Compound, System, Functional, Remark, Valence band maximum below the vacuum level [eV]
tin(II) sulfide, "atomically thin sheet, +0.75% biaxial strain in its plane", GGA-PBEsol, -, 4.52
boron arsenide, atomically thin sheet, HSE06 hybrid DFT, -, 5.17
ordered GaSe₀.₇₅S₀.₂₅, "atomically thin sheet, -0.5% biaxial strain in its plane", GGA-PBEsol, -, 5.99
MnBi2Se4, sheet, GGA-PBE, -, 5.11
GaBi₃Se₃Te₃, atomically thin sheet, WC, doubtful, 5.50
gallium(II) telluride, "atomically thin sheet, on the lattice of GaSe", GGA-PBE, -, 4.46
Bi₃SbS₆, atomically thin sheet, PBE+D3(BJ), doubtful, 6.12
ordered MoS₁.₅Se₀.₅, atomically thin sheet, r2SCAN meta-GGA, -, 5.95
PtZrS₄, atomically thin sheet, HSE06 hybrid DFT, -, 6.64
ordered W₀.₅Mo₀.₅S₂, "atomically thin sheet, +1% uniaxial strain in its plane, at right angles to a shortest lattice vector", TPSS, -, 5.87
ordered Zr₀.₅Hf₀.₅SSe, "atomically thin sheet, on the lattice of ZrPtS2Se2", GGA-PBEsol, -, 5.69
CdSeMoO₆, "atomically thin sheet, +0.5% biaxial strain in its plane", r2SCAN meta-GGA, -, 8.86
InYTe₂Cl₂, "atomically thin sheet, +2.4% biaxial strain in its plane", GGA-PBEsol, doubtful, 5.90
GaSe, sheet, DFT-LDA, -, 6.04
Bi₅SbTe₉, atomically thin sheet, r2SCAN+D4, -, 5.54
molybdenum(IV) sulfide, "atomically thin sheet, +1.6% uniaxial strain in its plane, at right angles to a shortest lattice vector", GGA-PBE, -, 5.91